{"formula": "Mn4MgO4F6", "sg": "P1", "xc": "HSE06", "theoretical lowest direct bandgap [eV]": 3.56}
{"formula": "Ga3PdSc4", "sg": "P4/mmm", "xc": "r²SCAN", "reflectance at a wavelength of 450 nm [%]": 52, "reflectance at a wavelength of 550 nm [%]": 56, "reflectance at a wavelength of 633 nm [%]": 56, "reflectance at a wavelength of 650 nm [%]": 57}
{"formula": "Re2Th2Si2C", "sg": "C2/m", "xc": "r²SCAN", "magnitude of the Re quadrupole coupling constant [MHz]": 781, "frequency of the uppermost Re NQR line [MHz]": 219, "main component V_zz of the EFG tensor at Si [×10²¹ V/m²]": 3.91, "Si-site field-gradient asymmetry parameter": 0.60, "main component V_zz of the EFG tensor at C [×10²¹ V/m²]": -3.47, "C-site field-gradient asymmetry parameter": 0.27}
{"formula": "Au2IrRuLa6", "sg": "P2_1/c", "xc": "r²SCAN", "theoretical band gap with SOC [eV]": 0.00}